Calculated properties

We ran rev-vdW-DF2 on r2SCAN+rVV10 geometries on the reaction Si-O + NH3 → Si-NH2 + H-O of one molecule with one Si-O bond in densified amorphous SiO2 (at one 1.62 Å bond picked as typical, with the attacked Si bonded to 4 O, and the leaving O to 2 Si at an angle of 125° to the bond) (remark: barely checked against measurements; the glass is a bond-switching model; other bonds change too; probably about 0.2 eV too low, to judge by coupled cluster on molecules; includes the molecule's move from another atom, where it may react more easily; a higher saddle may lie on the way) and found that its activation energy relative to the molecule's lowest-energy state next to the bond is 1.30 eV.